{"formula": "Ta4W2Mo3", "sg": "I4/mmm", "case": "(110) surface", "xc": "r²SCAN", "E_vac − EF [eV]": 4.70}
{"formula": "FePb2", "sg": "I4/mcm, tetragonal", "case": "(110) facet", "xc": "r²SCAN", "E_vac − EF [eV]": 4.11}
{"formula": "Cr2Ru", "sg": "Fd-3m, cubic", "case": "(100) facet", "xc": "r²SCAN", "E_vac − EF [eV]": 3.87}
{"formula": "Ni2TiSi", "sg": "Fm-3m, cubic", "case": "(311) facet, no spin", "xc": "r²SCAN", "E_vac − EF [eV]": 4.06}
{"formula": "Hf3SnC", "sg": "Cmcm, orthorhombic", "case": "(011) facet", "xc": "PBEsol", "E_vac − EF [eV]": 3.79}
{"formula": "MnFe3Al2", "sg": "Cmmm, orthorhombic", "case": "(131) facet", "xc": "r²SCAN", "E_vac − EF [eV]": 4.58}
{"formula": "HfPd4Au4", "sg": "I4/mmm, tetragonal", "case": "(301) facet", "xc": "RPBE", "E_vac − EF [eV]": 4.70}
{"formula": "Pd6CuZn2", "sg": "P42/mnm, tetragonal", "case": "(201) facet", "xc": "r²SCAN", "E_vac − EF [eV]": 4.77}
{"formula": "Nb3Tc", "sg": "P4/mmm, tetragonal", "case": "(212) facet", "xc": "r²SCAN", "E_vac − EF [eV]": 3.75}
{"formula": "HfPd5", "sg": "Cmmm, orthorhombic", "case": "(111) facet", "xc": "r2SCAN+rVV10", "E_vac − EF [eV]": 4.54}
{"formula": "MnCo5Al4", "sg": "P4/mmm, tetragonal", "case": "(110) facet", "xc": "r²SCAN", "E_vac − EF [eV]": 4.92}
{"formula": "Zr5CuBi3", "sg": "P63/mcm", "case": "(21-30) surface", "xc": "r²SCAN", "E_vac − EF [eV]": 3.92}
{"formula": "TiW2Re", "sg": "Immm", "case": "(103) surface", "xc": "r²SCAN", "E_vac − EF [eV]": 3.86}
{"formula": "ScNb4C4", "sg": "I4/m, tetragonal", "case": "(100) facet", "xc": "r²SCAN", "E_vac − EF [eV]": 3.26}
{"formula": "full-Heusler Pd2TiSn", "case": "(211) facet", "xc": "r²SCAN", "E_vac − EF [eV]": 4.31}
{"formula": "SrMo3Te3", "sg": "P63/m, hexagonal", "case": "(11-20) facet", "xc": "r2SCAN+rVV10", "E_vac − EF [eV]": 3.62}
{"formula": "ScTi4N5", "sg": "C2/m, monoclinic", "case": "(31-2) facet", "xc": "r²SCAN", "E_vac − EF [eV]": 2.57}
{"formula": "NdRh3Sb2", "sg": "C2/m, monoclinic", "case": "(201) facet", "xc": "r²SCAN", "E_vac − EF [eV]": 3.16}
{"formula": "PtPb2", "sg": "I4/mcm", "case": "(110) surface", "xc": "PBEsol", "E_vac − EF [eV]": 3.92}
{"formula": "L12 MnPt3", "case": "(221) facet", "xc": "r²SCAN", "E_vac − EF [eV]": 4.92}
{"formula": "Ti10O13", "sg": "C2/m, monoclinic", "case": "(010) facet", "xc": "r²SCAN", "E_vac − EF [eV]": 2.30}
{"formula": "MgCu3", "sg": "Pmmn", "case": "(012) surface", "xc": "r²SCAN", "E_vac − EF [eV]": 3.91}
{"formula": "Zr5N4", "sg": "P-3m1, trigonal", "case": "(10-12) facet", "xc": "r²SCAN", "E_vac − EF [eV]": 2.83}
{"formula": "Hf4BN3", "sg": "R-3m, rhombohedral", "case": "(01-18) facet", "xc": "r2SCAN+rVV10", "E_vac − EF [eV]": 2.98}